First-principles data

PBEsol gives perovskite BaSnO3 ((001) film at +3% biaxial strain, space group Fmmm) (remark: not checked against measurements; its symmetry isn't settled) a lowest optical phonon frequency at q = 0 (20-atom cell, no non-analytic correction) of 27 1/cm and a maximum zone-center optical frequency ω_max for the 20-atom cell excluding LO-TO splitting of 694 1/cm.
PBEsol gives rutile TiO2 with 2 Al for Ti and 1 O vacancy in 16 formula units (lowest arrangement found, (100) film at +2% biaxial strain, space group P1) (remark: not checked against measurements; the rutile cell can't hold a distortion that may lower it) a lowest optical phonon frequency at q = 0 (47-atom cell, no non-analytic correction) of 80 1/cm and a maximum zone-center optical frequency ω_max for the 47-atom cell excluding LO-TO splitting of 868 1/cm.
PBEsol gives NdGaO₃ crystallized in a perovskite lattice (Pnma, fully optimized at zero pressure) (remark: not checked against measurements) a lowest optical phonon frequency at q = 0 (20-atom cell, no non-analytic correction) of 93 1/cm and a maximum zone-center optical frequency ω_max for the 20-atom cell excluding LO-TO splitting of 668 1/cm.
PBEsol gives perovskite SrTiO3 ((111) film at -3% biaxial strain, space group C2/m) (remark: not checked against measurements) a lowest optical phonon frequency at q = 0 (20-atom cell, no non-analytic correction) of 49 1/cm and a maximum zone-center optical frequency ω_max for the 20-atom cell excluding LO-TO splitting of 857 1/cm.
PBEsol gives TiO₂ in its rutile form (fully strained epitaxial (111) film on SnO₂, monoclinic Cc phase) (remark: not checked against measurements) a lowest optical phonon frequency at q = 0 (24-atom cell, no non-analytic correction) of 63 1/cm and a maximum zone-center optical frequency ω_max for the 24-atom cell excluding LO-TO splitting of 769 1/cm.
PBEsol gives perovskite SrTiO3 with 1 Al for Ti and 1 interstitial H in 4 formula units (lowest arrangement found, stress-free, space group P1) (remark: not checked against measurements) a lowest optical phonon frequency at q = 0 (21-atom cell, no non-analytic correction) of 37 1/cm and a maximum zone-center optical frequency ω_max for the 21-atom cell excluding LO-TO splitting of 3048 1/cm.
PBEsol predicts that perovskite SrHfO₃ with 1 Ga and 1 Nb both substituting for Hf per 8 formula units (lowest-energy arrangement identified, zero stress, space group P1̄) (remark: not checked against measurements) has a lowest optical phonon frequency at q = 0 (40-atom cell, no non-analytic correction) of 68 1/cm and a maximum zone-center optical frequency ω_max for the 40-atom cell excluding LO-TO splitting of 822 1/cm.
PBEsol gives (La, Al) co-substituted perovskite CaTiO₃ (1 La on Ca sites and 1 Al on Ti sites per 8 formula units) (single SQS, zero stress, space group P1) (remark: not checked against measurements) a lowest optical phonon frequency at q = 0 (40-atom cell, no non-analytic correction) of 45 1/cm and a maximum zone-center optical frequency ω_max for the 40-atom cell excluding LO-TO splitting of 800 1/cm.
PBEsol predicts that perovskite CaTiO3 ((001) film clamped to the lattice of LaNiO3, space group P21/m) (remark: not checked against measurements; its symmetry isn't settled) has a lowest optical phonon frequency at q = 0 (20-atom cell, no non-analytic correction) of 20 1/cm and a maximum zone-center optical frequency ω_max for the 20-atom cell excluding LO-TO splitting of 799 1/cm.
PBEsol gives a (100) superlattice of rutile TiO2 and SiO2 (2 and 1 cation planes in turn, stress-free, space group Pnnm) (remark: not checked against measurements) a lowest optical phonon frequency at q = 0 (36-atom cell, no non-analytic correction) of 96 1/cm and a maximum zone-center optical frequency ω_max for the 36-atom cell excluding LO-TO splitting of 885 1/cm.
PBEsol predicts that anatase TiO2 with 1 Ca for Ti and 1 O vacancy in 8 formula units (lowest arrangement found, stress-free, space group Cm) (remark: not checked against measurements; the anatase cell is probably only metastable) has a lowest optical phonon frequency at q = 0 (23-atom cell, no non-analytic correction) of 51 1/cm and a maximum zone-center optical frequency ω_max for the 23-atom cell excluding LO-TO splitting of 892 1/cm.
PBEsol gives Ca₂SnO₄ (Ruddlesden-Popper) (stress-free, space group Pbca) (remark: not checked against measurements) a lowest optical phonon frequency at q = 0 (28-atom cell, no non-analytic correction) of 74 1/cm and a maximum zone-center optical frequency ω_max for the 28-atom cell excluding LO-TO splitting of 653 1/cm.
PBEsol gives (P, N) co-doped rutile TiO₂ with 1 P replacing Ti and 1 N replacing O in 8 formula units (most stable configuration found, fully relaxed cell, P1 symmetry) (remark: not checked against measurements) a lowest optical phonon frequency at q = 0 (24-atom cell, no non-analytic correction) of 97 1/cm and a maximum zone-center optical frequency ω_max for the 24-atom cell excluding LO-TO splitting of 994 1/cm.
PBEsol gives perovskite (SrTiO₃)_8 containing 1 substitutional Ce at Ti positions (stress-free, space group R3) (remark: not checked against measurements) a lowest optical phonon frequency at q = 0 (40-atom cell, no non-analytic correction) of 74 1/cm and a maximum zone-center optical frequency ω_max for the 40-atom cell excluding LO-TO splitting of 794 1/cm.
PBEsol predicts that anatase TiO2 with 4 Sc for Ti and 4 Ta for Ti in 8 formula units (lowest arrangement found, stress-free, space group P2/c) (remark: not checked against measurements) has a lowest optical phonon frequency at q = 0 (24-atom cell, no non-analytic correction) of 46 1/cm and a maximum zone-center optical frequency ω_max for the 24-atom cell excluding LO-TO splitting of 826 1/cm.
PBEsol gives anatase-phase TiO₂ with 2 B substituted for Ti and 1 O atom removed in a cell of 8 formula units (most stable configuration found, fully relaxed cell, P1 symmetry) (remark: not checked against measurements; the anatase cell is probably only metastable) a lowest optical phonon frequency at q = 0 (23-atom cell, no non-analytic correction) of 73 1/cm and a maximum zone-center optical frequency ω_max for the 23-atom cell excluding LO-TO splitting of 1406 1/cm.